DFT results

- bare (110)-oriented molybdenum surface, surface Mo atom (bonded to 10 Mo, and to Cl of the adsorbate; 0.1 Å above the adsorbate-free surface's top heavy atom; one of 3 alike) beside intact adsorbed SiCl4, adsorbed at an areal density of 0.89/nm²: r2SCAN ΔSCF on r2SCAN+rVV10 geometries (remark: its lab check passed, but had no case like this; at best metastable, as a reacted form is lower) Mo 3d5/2 core-electron binding energy (CEBE) from EF on a scale anchored to one measured line 227.73 eV, binding energy offset of the molybdenum 3d5/2 photoemission peak from the substrate's own peak -0.17 eV, initial-state part of BE(Mo 3d5/2) − BE(substrate Mo 3d5/2) -0.02 eV, final-state term of ΔEB(Mo 3d5/2) relative to the substrate peak -0.15 eV